[vdW-DF-C09] zirconium zinc nitride (Zr₂ZnN) [R3̄m]: volume = 15.7 Å³/atom